Simulation summary

1. ScIn3GaN5 [R3m]: r²SCAN+rVV10 computed smallest direct gap 0.778 eV
2. Sn3NiN [Cmcm]: GGA-PBEsol bulk modulus 103 GPa
3. Gd3ScO [Pm-3m]: GGA-PBEsol (remark: not the ground state) lattice constant a 4.827 Å, density 7.866 g/cm³, mean distance to the nearest neighbour 2.613 Å, shortest distance from Gd to its first shell of neighbours 2.413 Å, longest distance from Gd to its first shell of neighbours 2.413 Å
4. BaCF [C2/m], (001)-plane biaxial strain: +2.4%: DD-RSH-CAM computed band gap 6.55 eV